- Ba₂PF in Pbca, orthorhombic: r2SCAN magnetic moment 0.00 μB/atom
- VMnSi in P-62m: r2SCAN shear modulus 95 GPa, Young's modulus 234 GPa
- Y₂MnBBi in Cmm2, orthorhombic: r2SCAN+rVV10 (remark: the magnetic order is undecided) magnetic moment 0.34 μB/atom
- Mn4Fe2GaGe in Amm2: r2SCAN density 7.57 g/cm³, energy above competing phases 45 meV/atom, cohesive energy 3.73 eV/atom, states at Fermi level 0.63 per eV per atom
- PbIrO4 in P1: r2SCAN bulk modulus 95 GPa
- L12 TiZn₃ in Pm3̄m, cubic: r2SCAN formation energy -0.22 eV/atom
- LuNiO2 in I41/amd, u: 6.0, double counting: following, bands: pbesol, kelvin: 600: PBEsol+DMFT at 600 K with U = 6 eV, paramagnetic paramagnet's gap by DMFT 1.6 eV, paramagnet's largest lasting local moment along one axis by DMFT 0.94 μB, largest instantaneous local moment along one axis by DMFT 1.06 μB
- manganese gallium silicide (Mn₂GaSi) in P4mm, tetragonal: r2SCAN magnetic moment 0.00 μB/atom
- sodium tin oxide (Na₈Sn₄O₁₁) in P1, triclinic: r2SCAN shear modulus 49 GPa, Young's modulus 122 GPa
- strontium iron vanadium oxide (SrFe₄V₂O₁₂) in R3̄, rhombohedral: r2SCAN+U volume 11.7 Å³/atom
- calcium iron nitride (CaFeN₂) in P2₁/c, monoclinic: r2SCAN formation energy -0.59 eV/atom
- NbVS4 in Pmma: r2SCAN+rVV10 density 4.00 g/cm³, energy above competing phases 41 meV/atom, cohesive energy 5.13 eV/atom, states at Fermi level 0.24 per eV per atom
- Cr3FeNiSiC in F-43m: r2SCAN bulk modulus 173 GPa
- LiBr (lithium bromide) in P6₃/mmc, hexagonal: r2SCAN+rVV10 bulk modulus 30 GPa [experiment: LiBr (NaCl structure, Fm-3m): bulk modulus 24.27 GPa (Murnaghan fit to 45 kbar, piston displacement compression)]
- MnPt₂AsF₃ in P1̄, triclinic: r2SCAN+rVV10 volume 16.0 Å³/atom
- FePO₄ (iron phosphate) in C2, monoclinic: r2SCAN+U formation energy -1.86 eV/atom [experiment: FePO4 (phase not stated): formation enthalpy -1297.5 kJ/mol (298 K)]
- CaAlBC2 in I-4m2: a learned potential, on a structure that the potential relaxed and DFT didn't volume by a learned potential, on a structure that it relaxed and DFT didn't 12.73 Å³ per atom, formation energy by a learned potential, on a structure that it relaxed and DFT didn't -0.064 eV per atom, energy above rivals by a learned potential, on a structure that it relaxed and DFT didn't 332 meV per atom
- MoSi₂O₆ in C2/m, monoclinic: HSE06 calculated band gap 1.51 eV
- CuMgCrTe3 in C2/m: r2SCAN+rVV10 density 5.96 g/cm³, energy above competing phases 103 meV/atom, cohesive energy 3.34 eV/atom
- Ti3RuGa2Ge3 in P21: r2SCAN (remark: the magnetic order is undecided) largest atomic moment 0.21 μB, magnetisation 0.03 T, size of the spin polarisation at Fermi level 10 %, lead of parallel spins over the best other order 0.0 meV per magnetic atom
- molybdenum rhenium hydride (Mo₂Re₂H₃) in P3m1, trigonal: r2SCAN shear modulus 125 GPa, Young's modulus 327 GPa
- BaSrGa2Se5 in Pbca: r2SCAN+rVV10 density 5.11 g/cm³, energy above competing phases 16 meV/atom, cohesive energy 4.14 eV/atom
- HfTi₈PbSi₂C₆ in R3m, rhombohedral: r2SCAN shear strain at the peak stress 4 %, ideal shear strength of the (001) planes along a 4.6 GPa
- calcium tin oxide (CaSnO₂) in P2₁/c, monoclinic, nonmagnetic calculation: r2SCAN volume 17.1 Å³/atom